Computed values

Crystal	System	Functional	Remark	Result
Si$_{0.75}$Ge$_{0.25}$(001) channel strained to Si with HfO$_{2}$/SiO$_{2}$ as gate dielectric	Si vacancy (charge -1; spin moment 1 μB; 7.3 Å into the Si0.75Ge0.25 from the Si0.75Ge0.25/SiO2 interface at the channel's upper face; nearest its centre are Ge at 2.0 Å, Ge at 2.0 Å and Si at 2.0 Å) in a stack	PBEsol on HSE06 geometries	atoms' shifts narrowly missed their lab check; one small model of the interface; the alloy is an ordered stand-in	initial-state Si 2p XPS shift produced by the defect at a single atomic site 4.4 Å from its center -0.20 eV
SiO2 on the polar faces of 4H-SiC	Si vacancy (charge +1; spin moment 1 μB; 3.8 Å into the 4H-SiC from the interface at the C face (000-1) of 4H-SiC; nearest its centre are C at 0.5 Å, C at 1.7 Å and C at 1.7 Å) in a stack	PBEsol on HSE06 geometries	atoms' shifts narrowly missed their lab check; one small model of the interface; atoms move off their sites	defect-induced Si 2p core-level binding energy shift (initial-state approximation, mean of 2 atoms at 3.1 Å from the defect centre, higher-valued of 2 groups there) 0.94 eV; defect-induced Si 2p BE shift without final-state effects (one atom 3.2 Å from the defect center, lower signed value of the 2 site types there) 0.23 eV; defect-induced ΔE$_{B}$(Si 2p) (initial state, one atom 3.2 Å from the defect center, higher of 2 distinct values there) 0.93 eV; initial-state C 1s XPS shift produced by the defect at a single atomic site 3.5 Å from its center 0.67 eV
HfO2/SiO2 on Si0.5Ge0.5(001) strained to Si	O vacancy (charge 0; 0.1 Å into the amorphous SiO2 from the Si0.5Ge0.5/SiO2 interface at the channel's upper face; nearest its centre are Si at 1.3 Å, Si at 1.3 Å and O at 2.2 Å) in a stack	PBEsol on HSE06 geometries	atoms' shifts narrowly missed their lab check; one small model of the interface; the alloy is an ordered stand-in	initial-state Si 2p XPS shift produced by the defect at a single atomic site 3.5 Å from its center 0.04 eV; initial-state Si 2p XPS shift produced by the defect at a single atomic site 3.6 Å from its center 0.07 eV; initial-state Si 2p XPS shift produced by the defect at a single atomic site 3.8 Å from its center -0.07 eV; initial-state Ge 2p XPS shift produced by the defect at a single atomic site 3.8 Å from its center -0.01 eV; defect-induced O 1s core-level binding energy shift (initial-state approximation, mean of 2 atoms at 3.8 Å from the defect centre) 0.01 eV; defect-induced O 1s core-level binding energy shift (initial-state approximation, mean of 2 atoms at 3.9 Å from the defect centre) -0.05 eV
SiO$_{2}$/Si$_{0.75}$Ge$_{0.25}$(110) strained to Si	Si dangling bond (backed by two O and one Si) with added Cl (charge 0; 1.8 Å into the amorphous SiO2 from the interface; nearest its centre are Cl at 1.0 Å, Si at 1.0 Å and O at 2.1 Å) in a stack	PBEsol on HSE06 geometries	atoms' shifts narrowly missed their lab check; one small model of the interface	initial-state Si 2p XPS shift produced by the defect at a single atomic site 3.9 Å from its center 0.06 eV; initial-state O 1s XPS shift produced by the defect at a single atomic site 4.1 Å from its center -0.01 eV; initial-state Si 2p XPS shift produced by the defect at a single atomic site 4.2 Å from its center -0.01 eV; initial-state O 1s XPS shift produced by the defect at a single atomic site 4.3 Å from its center 0.00 eV; initial-state O 1s XPS shift produced by the defect at a single atomic site 4.4 Å from its center 0.05 eV
Al$_{2}$O$_{3}$/SiO$_{2}$/Si(001)	Si dangling bond (backed by two Si and one O) (charge +1; 1.0 Å into the Si from the Si/SiO2 interface at the channel's upper face; nearest its centre are Si at 0.0 Å, O at 1.6 Å and Si at 2.3 Å) in a stack	PBEsol on HSE06 geometries	atoms' shifts narrowly missed their lab check; one small model of the interface	initial-state Si 2p XPS shift produced by the defect at a single atomic site 0.0 Å from its center 1.44 eV; initial-state O 1s XPS shift produced by the defect at a single atomic site 1.6 Å from its center 1.05 eV; defect-induced Si 2p core-level binding energy shift (initial-state approximation, mean of 2 atoms at 2.3 Å from the defect centre) 0.71 eV; initial-state Si 2p XPS shift produced by the defect at a single atomic site 3.1 Å from its center 0.55 eV; defect-induced Si 2p BE shift without final-state effects (one atom 3.3 Å from the defect center, lower signed value of the 2 site types there) 0.48 eV; defect-induced ΔE$_{B}$(Si 2p) (initial state, one atom 3.3 Å from the defect center, higher of 2 distinct values there) 0.54 eV
monoclinic HfO2(001) on amorphous SiO2	O vacancy (charge +2; 0.6 Å into the amorphous SiO2 from the interface; nearest its centre are Hf at 2.1 Å, O at 2.2 Å and O at 2.4 Å) in a stack	PBEsol on HSE06 geometries	atoms' shifts narrowly missed their lab check; one small model of the interface	initial-state Si 2p XPS shift produced by the defect at a single atomic site 3.8 Å from its center 0.56 eV; defect-induced O 1s BE shift without final-state effects (one atom 3.9 Å from the defect center, lower signed value of the 2 site types there) 0.46 eV; defect-induced ΔE$_{B}$(O 1s) (initial state, one atom 3.9 Å from the defect center, higher of 2 distinct values there) 0.81 eV; initial-state Si 2p XPS shift produced by the defect at a single atomic site 3.9 Å from its center 0.98 eV; initial-state O 1s XPS shift produced by the defect at a single atomic site 4.0 Å from its center 0.78 eV
Si(001) with an overlayer of Si$_{3}$N$_{4}$	interstitial H (charge +1; 2.2 Å into the Si from the interface; nearest its centre are H at 0.0 Å, Si at 1.6 Å and Si at 1.8 Å) in a stack	PBEsol on HSE06 geometries	atoms' shifts narrowly missed their lab check; one small model of the interface	initial-state Si 2p XPS shift produced by the defect at a single atomic site 1.6 Å from its center 0.79 eV; initial-state Si 2p XPS shift produced by the defect at a single atomic site 1.8 Å from its center 0.86 eV; initial-state Si 2p XPS shift produced by the defect at a single atomic site 2.6 Å from its center 0.48 eV; initial-state N 1s XPS shift produced by the defect at a single atomic site 2.9 Å from its center 0.64 eV; initial-state Si 2p XPS shift produced by the defect at a single atomic site 3.0 Å from its center 0.32 eV; defect-induced chemical shift of the silicon 2p binding energy (initial state, one atom, 3rd highest value among 3 environments at 3.2 Å from the defect centre) 0.26 eV
SiO2 on Si(001)	Si dangling bond (backed by three O) with added CH3 (charge 0; 2.8 Å into the amorphous SiO2 from the interface; nearest its centre are C at 0.1 Å, H at 1.1 Å and H at 1.1 Å) in a stack	PBEsol on HSE06 geometries	atoms' shifts narrowly missed their lab check; one small model of the interface	initial-state Si 2p XPS shift produced by the defect at a single atomic site 1.7 Å from its center -0.19 eV; defect-induced O 1s core-level binding energy shift (initial-state approximation, mean of 2 atoms at 2.7 Å from the defect centre) -0.18 eV; initial-state O 1s XPS shift produced by the defect at a single atomic site 2.8 Å from its center -0.12 eV; initial-state O 1s XPS shift produced by the defect at a single atomic site 3.2 Å from its center 0.01 eV; initial-state O 1s XPS shift produced by the defect at a single atomic site 3.4 Å from its center 0.02 eV; defect-induced O 1s core-level binding energy shift (initial-state approximation, mean of 2 atoms at 3.5 Å from the defect centre) 0.02 eV
pseudomorphic Ge on Si(001)	interstitial H (charge -1; 1.9 Å into the Si from the interface; nearest its centre are H at 0.0 Å, Si at 1.7 Å and Si at 2.4 Å) in a stack	PBEsol on HSE06 geometries	atoms' shifts narrowly missed their lab check; one small model of the interface	initial-state Si 2p XPS shift produced by the defect at a single atomic site 1.7 Å from its center -0.41 eV; initial-state Si 2p XPS shift produced by the defect at a single atomic site 2.4 Å from its center -0.28 eV; defect-induced Si 2p core-level binding energy shift (initial-state approximation, mean of 2 atoms at 2.5 Å from the defect centre) -0.27 eV; defect-induced Si 2p core-level binding energy shift (initial-state approximation, mean of 2 atoms at 2.7 Å from the defect centre) -0.37 eV; initial-state Ge 2p XPS shift produced by the defect at a single atomic site 2.7 Å from its center -0.35 eV; defect-induced Si 2p core-level binding energy shift (initial-state approximation, mean of 3 atoms at 2.9 Å from the defect centre) -0.21 eV